Simulation summary

Q: What does r2SCAN meta-GGA give for half-Heusler TiRuSb?
A: The root-mean-square Fermi speed ⟨v_F²⟩^(1/2) is 2.97 10⁵ m/s.